DFT results

When the reaction H2O2* → 2 OH* on Mo(110) precovered with 1.7 PhEt per nm² (1.75 nm² cell, PhEt: ethylbenzene) is calculated with harmonic transition-state theory on RPBE//rev-vdW-DF2 (remark: the search may have missed a lower arrangement of the layer; no saddle, as the path falls straight to the products; may be too fast, as any rise to the separated fragments isn't counted; a reactant or product has no intact minimum), the log10 of the backward rate constant in s⁻¹ (300 °C, per site at unit coverages) is -27.4.
When the reaction SiH2Cl2* → SiHCl2* + H* on Si-terminated MnP-type RhSi(011) (axes b < a < c) precovered with 4.4 PF3 per nm² (in-plane cell area 1.58 nm²) is calculated with harmonic transition-state theory on RPBE//rev-vdW-DF2, the log10 of the backward rate constant in s⁻¹ (300 °C, per site at unit coverages) is 11.4 and the log10 of the reaction probability per collision from the gas (300 °C, if the layer doesn't block it) is -19.5.
We ran harmonic transition-state theory on RPBE//rev-vdW-DF2 on adsorbed HCHO → adsorbed HCO + adsorbed H on Ru(0001) bearing 3.1 Me-amd ligands per nm² (1.59 nm² cell, Me-amd: N,N'-dimethylacetamidinate) (remark: an adsorbed state may be short-lived) and found that its log10 of the backward rate constant in s⁻¹ (300 °C, per site at unit coverages) is 11.5.
We ran harmonic transition-state theory on rev-vdW-DF2 on the reaction Rh(Cp)* + O* → Rh(cyclo[CCHCHCHCH])* + OH* on Rh(111) (remark: this method missed its lab check on barriers; an adsorbate's ring lies on the surface, and has nearly left its metal) and found that its log10 of the backward rate constant in s⁻¹ (300 °C, per site at unit coverages) is 2.2.
We ran harmonic transition-state theory on RPBE//rev-vdW-DF2 on the reaction Al(Me-amd)I* → AlI* + Me-amd* on Al-terminated NiAl(100) (Me-amd: N,N'-dimethylacetamidinate) (remark: a lower minimum than the products' lies just after the saddle) and found that its log10 of the backward rate constant in s⁻¹ (300 °C, per site at unit coverages) is 5.6.
We ran harmonic transition-state theory on optB88-vdW//rev-vdW-DF2 on the reaction HCl* → Cl* + H* on Ni/Si-terminated NiSi(111) precovered with 6.9 Cl per nm² (in-plane cell area 1.16 nm²) (remark: the same calculation in rev-vdW-DF2 missed its lab check on clean surfaces' barriers; the layer rearranges into a higher form than its reference, and a lower one may exist) and found that its log10 of the backward rate constant in s⁻¹ (300 °C, per site at unit coverages) is 4.5.
We ran harmonic transition-state theory on RPBE//rev-vdW-DF2 on the reaction Ir(cyclo[CH2CHCHCHCHCH])(MeCp)* → Ir(MeCp)* + cyclo[CH2CHCHCHCHCH]* on Ir(100) (remark: the barrier may be too low, as DFT didn't follow the whole path) and found that its log10 of the backward rate constant in s⁻¹ (300 °C, per site at unit coverages) is -7.0.
When the reaction Ti(CH3NCH2)(N(CH3)2)2(Cp)* → Ti(N(CH3)2)2(Cp)* + CH3NCH2* on Si/Ti-terminated C54-TiSi2(131) (axes a < b < c) is calculated with harmonic transition-state theory on optB88-vdW//rev-vdW-DF2 (remark: the same calculation in rev-vdW-DF2 missed its lab check on barriers; the barrier may be too low, as DFT didn't follow the whole path; an earlier saddle may be higher), the log10 of the backward rate constant in s⁻¹ (300 °C, per site at unit coverages) is -4.7.
We ran harmonic transition-state theory on rev-vdW-DF2 on the reaction AlH(CH3)2Cl* → AlH(CH3)2* + Cl* on Al/Cu-terminated θ-CuAl2(101) (remark: this method missed its lab check on barriers) and found that its log10 of the backward rate constant in s⁻¹ (300 °C, per site at unit coverages) is 10.3.